First-principles data

Within ωB97X-D3(BJ), the gas-phase protolysis In(CH3)3 + CH3OH → In(CH3O)(CH3)2 + CH4 is found to have a ΔS of reaction at 1 bar and 298 K of -27.9 J/(mol K) and a vibrational zero-point term in Δ_rH of 0.3 kJ/mol.
Within PBE0-D3(BJ)//ωB97X-D3(BJ), the gas-phase ion-pair formation e⁻ + MoO2Cl(NEt2) → MoO2(NEt2)⁺ + Cl⁻ + e⁻ (remark: not checked against measurements) is found to have a thermochemical threshold at 0 K of 8.62 eV.
Within GGA-PBEsol, a substitutional Sb atom (Sb_Cu) in fcc Cu (remark: this method missed its lab check) is found to have a ΔE_f at a hydrostatic volume change ΔV/V_0 = -1.5% of 178 meV, a ΔE_f at a hydrostatic volume change ΔV/V_0 = +1.5% of -171 meV, a strain-induced change in formation energy, (111) biaxial strain of -2% of 292 meV, a strain-induced change in formation energy, (111) biaxial strain of +2% of -298 meV, a ΔE_f at -1% strain under uniaxial stress along [100] of 16 meV and a ΔE_f at +1% strain under uniaxial stress along [100] of -24 meV.
Within ωB97M-V//ωB97X-D3(BJ), the fragmentation of gaseous VOCl3⁺ to VOCl2⁺ and a neutral Cl atom (remark: not checked against measurements) is found to have a fragmentation energy at 0 K of 1.59 eV.
Within RPBE on rescaled r2SCAN geometries, a substrate-free layer, 0.61 nm thick, parallel to the (111) plane of CoSi2 (Fm-3m) (6 atomic layers, Si termination top and bottom, bulk-truncated d_12(Si–Co) = 0.77 Å, ordered H adatoms (8.2 nm⁻²) on the top face only, 300 K, I ∥ [1-21]) (remark: not checked against measurements) is found to have a G_ball/W of 4.10 G₀/nm, a ballistic conductance per unit cross-sectional area of 0.511 ×10¹⁵ S/m², a ballistic conductance per unit area relative to bulk of 0.641, a σ/σ_bulk (same constant τ) of 0.675 and a ballistic conductance ratio G/G_clean (same crystallographic direction) of 0.508.
Within r2SCAN+rVV10, bare buckled-dimer Si(100), p(2×2) cell, following fluorine adsorption to 3.4 × 10¹⁴ cm⁻² (1.18 nm² surface cell) (remark: this method missed its lab check on level shifts) is found to have a HOMO level of the slab relative to vacuum of -5.91 eV and a conduction band minimum of the slab relative to vacuum of -5.22 eV.
Within HSE06 on r2SCAN geometries, an O atom (bonded to 1 In and 2 Ga; 2.98 Å from the defect) at an O vacancy holding one H (charge +1; as H on metal; the missing O was bonded to 2 In and 1 Ga; nearest metals Ga at 1.9 Å, In at 2.4 Å, In at 2.9 Å, Zn at 3.3 Å and Zn at 4.0 Å) in amorphous InGaZnO4 of low density (4.75 g/cm³) (remark: such values missed their lab check; a learned potential made the glass) is found to have an electric quadrupole coupling constant C_Q of the O-17 nucleus of 4.93 MHz.
Within r²SCAN, regular Si-O bond near the a-La2O3/a-SiO2 interface (2.7 Å into the amorphous SiO2 from interface 1, total charge 0, reaction: Si-O + H2 → Si-H + H-O) (remark: one path at one site in one model; may include a change elsewhere in the stack; not checked against measurements) is found to have an E_a,fwd of 1.87 eV, an activation energy for the reverse reaction, E_a,r of 1.77 eV and a reaction energy (negative = exothermic) of 0.10 eV.